First-principles data

Zn2NBr [Pnma], +1.2% biaxial strain in the (100) plane; DFT (PBE); longest distance from N to its first shell of neighbours: 1.952 Å; strain normal to the (100) plane: -0.911 %
demicheleite-(Cl) (bismuth thiochloride), biaxial ε∥ = -1.5%, (001) plane; PBE+D3(BJ) (remark: without LO-TO splitting); top optical phonon: 296 cm-1
GeSnO4 [#65]; MACE-MPA-0 (machine-learned potential); volume: 11.1 Å³/atom
cubic lead(II) titanate [#221], Pmmm initial structure; DFT (PBEsol); bulk modulus: 190 GPa; vs experiment: PbTiO3 (P4mm): bulk modulus = 81.56 GPa
Sr2NiMoSe6 (strontium nickel molybdenum selenide) [#225]; r2SCAN meta-GGA; density of states within about 0.2 eV of the Fermi level: 0.481 states/eV per atom; spin polarisation near the Fermi level: 31.09 %; largest spin moment on one atom: 1.587 μB
TiVO3 [R-3], +1% biaxial strain in the (0001) plane; SevenNet-0 (machine-learned potential) (remark: not the ground state); volume: 11.0 Å³/atom
In-Tl-Bi compound In5TlBi6 [#115]; PET-MAD-S 1.6 (machine-learned potential); volume: 30.8 Å³/atom
CoNiSi4 (cobalt nickel silicide) [#166], biaxial ε∥ = +2%, (10-10) plane; DFT-LDA; density of states within about 0.4 eV of the Fermi level: 0.223 states/eV per atom